Crystal	Symmetry	Theory	r2SCAN electron mean free path at 300 K, including any spin-orbit correction [nm]	ρph(300 K) [micro-ohm cm]
Tm2CdIn5	Pbam	phonons alone in r²SCAN, at 300 K	12.3	14.56
zirconium titanium nitride (Zr3TiN4)	#166	phonons alone in r²SCAN, at 300 K	4.0	21.77